Simulation summary

- α-cristobalite SiO2(101) slab bearing 4.9 single silanols (≡Si-OH) per square nanometer of surface, band of the O-H stretch of weakly hydrogen-bonded OH bonded to Si (the higher in wavenumber of 2 such; 3 modes per cell) at the reacting site before the step O-H* + SiPh(OMe)3 → O-SiPh(OMe)2* + MeOH, 1.6 nm² surface cell: r²SCAN+rVV10 (remark: such values missed their lab check in r2SCAN+rVV10) harmonic wavenumber (intensity-weighted mean) 3772 cm-1, harmonic wavenumber with D in place of H 2747 cm-1